According to PBEsol, Ni2PrB2C (#139) has a DOS near EF (about ±0.2 eV) of 1.668 states/eV per atom, a degree of spin polarisation around EF of 72.44 % and a maximum spin magnetic moment on a single atom of 1.724 μB. At the PBE level, a (010)-oriented ordered Zr0.25Ti0.75N surface (#12) (slab thickness = 7.7 Å) shows a DOS near EF (about ±0.2 eV) of 0.543 states/eV per atom. At the PBEsol level, a (110)-oriented B2 OsHf surface (slab thickness = 6.8 Å) shows a DOS near EF (about ±0.2 eV) of 0.855 states/eV per atom. At the PBEsol level, a thin (001)-oriented layer of copper (~14 Å thick, outermost Cu replaced by Pd) shows a DOS near EF (about ±0.2 eV) of 0.463 states/eV per atom.